beta-Si3N4 (P63/m), point defect Sb_Si, charge 0, spin 1/2, about Cs symmetry, nucleus: Sb with 4 N at 1.99 to 2.03 Å, part of the defect and with the most spin by r2SCAN on HSE06 geometries (remark: this charge is never the stable one; the isotropic part lacks core polarization; in a test radical the isotropic part was over 25% off the all-electron value) -> isotropic ¹²¹Sb hyperfine coupling constant 10192 MHz, b(¹²¹Sb) (hyperfine convention A∥ = a + 2b) 128 MHz
c-Si, N_i–Sb_Si center, charge +1, spin 1/2, about Cs symmetry, nucleus: Sb with 4 Si at 2.57 to 2.67 Å, part of the defect, 3.32 Å from the atom with the most spin by r2SCAN on HSE06 geometries (remark: sensitive to the k-mesh; the isotropic part lacks core polarization; in a test radical the isotropic part was over 25% off the all-electron value) -> isotropic ¹²¹Sb hyperfine coupling constant 734 MHz, b(¹²¹Sb) (hyperfine convention A∥ = a + 2b) -37.1 MHz